{"compound": "Mo(110) slab with a p(2×1) array of O adatoms in threefold-coordinated hollows (½ monolayer)", "system": "surface Mo atom (bonded to 2 O and 10 Mo, and to I of the adsorbate; 1.1 Å below the adsorbate-free surface's top heavy atom) beside intact adsorbed EtI, areal coverage of 0.89 per square nanometer", "method": "r²SCAN on r²SCAN+rVV10 geometries", "Bader effective charge of molybdenum in the ground state [e]": 0.63, "final-state Bader charge of Mo, including the core-hole charge [e]": 0.18}